Calculated properties

According to r2SCAN+rVV10, the reaction SiH3CH3(g) + H* → SiH2CH3* + H2(g) (exchange with a surface group; the two bonds swap partners) at a surface Ge atom next to Si on 2×1-reconstructed silicon (001) surface passivated with hydrogen (2.36 nm² supercell) (remark: not checked against measurements; a state may be no true minimum) has a ΔE‡_rev (adsorbed products → TS) of 2.17 eV.

At the HSE level, a Si dangling bond (backed by three Si, a model of the Pb1 centre) near the interface of SiO2 on Si(001) (0.6 Å into the Si from interface 2, total charge 0, reaction: Si• + H2 → Si-H + H) (remark: one path at one site in one model; the products have a lower arrangement; this method missed its lab check) shows an Ea,rev of 0.04 eV and an energy change of the reaction (products minus reactants) of 1.00 eV.

According to HSE06-D3(BJ)//r2SCAN+rVV10 with a ωB97M-V cluster correction, the etch step (*Si)3SiH + I(g) → (*Si)3Si• + HI(g) (I• taking H) on Si(111) surface with each topmost Si atom bonded to one H atom (1.15 nm² surface cell) (remark: r2SCAN+rVV10 missed its lab check on barriers; semilocal DFT tends to lower or remove radicals' barriers; the product is barely a minimum; the saddle may be that of another motion) has a ΔE‡_rev (adsorbed products → TS) of 0.04 eV.

According to HSE06-D3(BJ)//r2SCAN+rVV10, the reaction H* + H* → H2(g) (recombinative desorption) at two neighbouring top atoms (Ga-H and Ga-H) on H-covered GaN(0001), with one In atom in the nearest like top site that isn't bonded to the site (0.75 ML H coverage, 1.05 nm² surface cell) (remark: r2SCAN+rVV10 missed its lab check on barriers; a state may be no true minimum) has a ΔE‡_rev (adsorbed products) of 0.33 eV.

According to r2SCAN+rVV10, an O vacancy near the interface of amorphous HfO2 on amorphous In2O3 (2.4 Å into the amorphous In2O3 from interface 1, total charge 0, reaction: the O vacancy + H2 → 2 H on its cations) (remark: one path at one site in one model; a route with other bond changes is lower; may include a change elsewhere in the stack; not checked against measurements) has an Ea,rev of 0.99 eV.

At the HISS level, an O vacancy near the interface of HfO2/SiO2 on Si(001) (1.1 Å into the amorphous HfO2 from interface 2, the first interface of SiO2 with HfO2, total charge +1, reaction: H in the O vacancy → the vacancy + H on a nearby anion) (remark: one path at one site in one model; the products have a lower arrangement; not checked against measurements) shows an Ea,rev of 0.55 eV and an energy change of the reaction (products minus reactants) of 2.72 eV.

At the r2SCAN+rVV10 level, the etch step *AlF3 + HF(g) → *AlF3-F + H (on 1 O) (HF splitting its H-F bond) on fluorinated α-Al2O3(1-102), with 8.2 terminal F and 8.2 bridging F per nm² (1.22 nm² surface cell) (remark: not checked against measurements; a higher saddle may lie on the way; a lower path may exist; a surface atom is also pulled from its site; other bonds change too; the product isn't quite the equation's; the saddle covers only a later part of the step; the saddle covers only part of the step; the surface is metastable, as it has a lower form) shows an Ea,rev of 2.65 eV.

At the RPBE//r2SCAN+rVV10 level, the etch step *Ga + *OH + HF(g) + NH3(g) → *Ga-F + H2O(g) + NH3(g) (HF turning OH into H2O, with NH3 as the proton's relay, with its F going to Ga) on amorphous InGaZnO₄ (6.9 OH/nm²) (1.16 nm² surface cell) (remark: not checked against measurements; a higher saddle may lie on the way; one patch of a glass that a learned potential made; the product is barely a minimum; the saddle covers only a later part of the step; the saddle covers only part of the step; the surface is metastable, as it has a lower form) shows a barrier for the reverse step, starting from the adsorbed products of 0.05 eV.

At the r2SCAN+rVV10 level, the etch step (*O)3Zr(OH) + HF(g) + H2O(g) → (*O)3ZrF + H2O(g) + H2O(g) (HF replacing OH, with H2O as the proton's relay; Zr in place of the reacting Si atom) on α-cristobalite SiO₂ cut along the (101) plane and hydroxylated to 4.9 Q³ Si–OH groups per nm² (1.63 nm² surface cell) (remark: this method missed its lab check on barriers; a barrierless path may exist; a higher saddle may lie on the way; the saddle covers only a later part of the step; the saddle covers only part of the step; the saddle may be that of another motion) shows a ΔE‡_rev (adsorbed products → TS) of 0.04 eV.

According to HISS, threefold-coordinated Si atom bonded to two N and one O, close to the Si₄O₅N₂/Si(001) interface (4.1 Å into the amorphous Si4O5N2 from interface 1, total charge 0, reaction: Si-F + H2O → Si-OH + HF) (remark: one path at one site in one model; an end point may not be fully relaxed; the products have a lower arrangement; not checked against measurements) has an Ea,rev of 0.91 eV and an energy change of the reaction (products minus reactants) of 0.91 eV.

At the HSE level, a N3≡Ga• dangling bond near the Si₃N₄/Al₀.₂₅Ga₀.₇₅N polar-face interfaces (0.6 Å into the Al0.25Ga0.75N from interface 1, the metal face, (0001), of Al0.25Ga0.75N against Si3N4, total charge 0, reaction: Ga• + H2O → Ga-OH + H) (remark: one path at one site in one model; the bonds that change differ from those named; a higher saddle may be missing; the products have a lower arrangement; not checked against measurements) shows an Ea,rev of 0.79 eV.

At the r²SCAN level, an O vacancy near the interface of SiO2 on relaxed Si0.25Ge0.75(001) (0.1 Å into the Si0.25Ge0.75 from interface 1, total charge 0, reaction: Si-Si + H2 → Si-H + H-Si) (remark: one path at one site in one model; not checked against measurements) shows an Ea,rev of 1.68 eV.